{"formula": "perovskite-type CaTiO3 in which lead replaces 1 of the calcium atoms in 8 formula units", "case": "stress-free, space group Pm", "xc": "r²SCAN+rVV10", "remark": "not checked against measurements", "share of O in the valence band edge": 0.69, "share of Pb in the valence band edge": 0.26, "share of Ti in the valence band edge": 0.05, "share of Ti in the conduction band edge": 0.94}
{"formula": "corundum (Al2O3)", "case": "Rh incorporated on the Al sublattice (RhAl), charge -3, spin 1/2, about C1 symmetry, nucleus: Rh with 3 O at 2.05 to 2.12 Å and 1 Al at 2.29 Å, part of the defect and with the most spin", "xc": "DFT-HSE06", "remark": "transition-metal guests' couplings missed their lab check; this charge is never the stable one; the orbital term is left out, and may be large", "isotropic ¹⁰³Rh hyperfine coupling a [MHz]": 80.0, "axial ¹⁰³Rh hyperfine coupling b (A∥ = a + 2b) [MHz]": 24.3}